GaV5Ge2 [I4/mcm]; HSE; computed band gap: 0.00 eV